Calculated properties

At the DD-RSH-CAM level, interstitial Ti in Dy2O3 [Ia-3] (remark: a lower state may be missing; less sure for a partly filled d or f shell; the host's gap may be too wide; this method missed its lab check) shows a (4+/3+) thermodynamic transition level above the valence band edge of 3.14 eV, a (4+/3+) thermodynamic transition level below the conduction band edge of 3.59 eV, a (3+/2+) thermodynamic transition level above the valence band edge of 3.86 eV, a (3+/2+) thermodynamic transition level below the conduction band edge of 2.86 eV, a (2+/+) thermodynamic transition level above the valence band edge of 5.24 eV and a (2+/+) thermodynamic transition level below the conduction band edge of 1.49 eV. According to a mean-field microkinetic model on RPBE//rev-vdW-DF2 (worse than guessing on published processes), thermal ALD of MoSi2 on Mo/Si-terminated tetragonal MoSi2(110) from MoO2Cl2, then SiH4 (doses: 10 Pa for 2 s then 100 Pa for 10 s, with 5 s purges) (remark: this model missed its lab check; some by-products' volatility is assumed; no growth of MoSi2, with solid SiO2 favoured; that may be false, as this functional puts deposition too far uphill) has a net growth per cycle of molybdenum at a deposition temperature of 100 °C of 0.00 atoms/nm², a net growth per cycle of silicon at a deposition temperature of 100 °C of 0.00 atoms/nm², a net growth per cycle of molybdenum at a deposition temperature of 300 °C of 0.00 atoms/nm² and a net growth per cycle of silicon at a deposition temperature of 300 °C of 0.00 atoms/nm². According to HSE06 hybrid DFT, Sc on Zr's site next to Ta on Zr's site in monoclinic ZrO2 [P21/c] (charge +1, spin 1/2, about C1 symmetry, nucleus: Sc with 7 O at 2.06 to 2.27 Å, part of the defect, 2.14 Å from the atom with the most spin) (remark: transition-metal guests' couplings missed their lab check) has an isotropic component of the ⁴⁵Sc hyperfine interaction of -13.7 MHz and a ⁴⁵Sc dipolar hyperfine coupling constant T (A_∥ = a_iso + 2T) of 0.39 MHz. According to DFT (PBEsol), HfO2:(Y,P) in the polar Pca2₁ phase, on 3.12% and 3.12% of cation sites respectively (zero stress, single Hf30YPO64 SQS cell, homogeneous polarization switching with polar and spacer layers interchanged) (remark: the same calculation in r2SCAN+rVV10 missed its lab check; another path to the same state is lower; real films switch at far lower fields) has an intrinsic coercive field from the maximum slope of the switching path, forward of 16.9 MV/cm and a homogeneous-switching coercive field from the path's steepest slope, backward of 18.8 MV/cm.